Within transition-state theory on RPBE with r²SCAN+rVV10's prefactor, a Ni monomer on Ag(110) (remark: the same calculation in r2SCAN+rVV10 missed its lab check on barriers; the adatom is metastable, as it's lower once it enters or rearranges the surface; the prefactor is assumed, and may be tenfold off) is found to have a site-exchange rate per path with a top-layer atom, 25 °C of 4.1e+08 s⁻¹, a site-exchange rate per path with a top-layer atom, 100 °C of 2.4e+09 s⁻¹, a site-exchange rate per path with a top-layer atom, 250 °C of 1.7e+10 s⁻¹ and a site-exchange rate per path with a top-layer atom, 400 °C of 5.3e+10 s⁻¹.
a Zr monomer on Au(100) was studied in transition-state theory on PBEsol with r²SCAN+rVV10's prefactor (remark: the same calculation in r2SCAN+rVV10 missed its lab check on barriers; the adatom is metastable, as it's lower once it enters or rearranges the surface; the prefactor is assumed, and may be tenfold off; only a scale, as the barrier is under 3 kT), where its site-exchange rate per path with a top-layer atom, 100 °C equals 2.8e+11 s⁻¹, its site-exchange rate per path with a top-layer atom, 250 °C equals 6.1e+11 s⁻¹ and its site-exchange rate per path with a top-layer atom, 400 °C equals 9.4e+11 s⁻¹.